Formula & Case & Method & Remark & Ge 3d5/2 binding energy (referenced to the vacuum level of the adsorbate-free surface, calibrated to one measured line) [eV] & Ge 3d5/2 CLS relative to the substrate component [eV] \\
\hline
clean Ge(100)-p(2×2) with buckled dimers & surface Ge atom (bonded to 3 Ge, and to C of the adsorbate; 0.4 Å below the adsorbate-free surface's top heavy atom) beside the adsorbed product of the step AlMe2(OiPr) → AlMe(OiPr)* + Me*, θ = 0.78 nm⁻² & PBEsol ΔSCF on r2SCAN+rVV10 geometries & its lab check passed, but had no case like this; a 3p hole stands in for the 3d one; the product may have lower forms & 33.83 & 0.01 \\